crystal & symmetry & system & functional & result \\
\hline
Li3NbO4 & C2/m & element: Li & r²SCAN & capacity on filling it with Li 145 mAh/g \\
VMnO4 & No. 74 & - & r2SCAN+U & spin polarisation of a current along its best direction 0.00 %; largest altermagnetic splitting 0.00 eV; mean altermagnetic splitting 0.000 eV; lead of the best altermagnetic order over the best other -0.7 meV per magnetic atom \\
Sn2Sb2Se5 (0001) surface & No. 164 & - & r2SCAN+rVV10 & ionization energy 5.34 eV \\
NiAuSn2Bi4 & P3m1 & - & r2SCAN+rVV10 & density 10.18 g/cm³; energy above competing phases 51 meV/atom; cohesive energy 3.29 eV/atom; states at Fermi level 0.39 per eV per atom \\